Computed values

## CoF3 (space group C2/c)
r²SCAN+U results
density: 4.01 g/cm³
measured: CoF3 (phase not stated): density = 3.88 g/cm³ (hexagonal crystals)

## CaAlPaO₅ (space group C2/c)
r2SCAN results
distance to the next valence band: 0.00 eV